DFT results

TiTaCo6 (space group No. 225) was studied in DFT-r2SCAN, where its net spin moment equals 0.58 Bohr magnetons per atom.
Within DFT-r2SCAN, FeRhAl2 (space group No. 129) (remark: the magnetic order is undecided) is found to have a maximum on-site magnetic moment of 2.62 μB, a magnetisation μ_0M of 0.52 T, a magnitude of the spin polarization at the Fermi level of 25 % and an energy of the lowest non-ferromagnetic order relative to the ferromagnetic state of 1 meV per magnetic atom.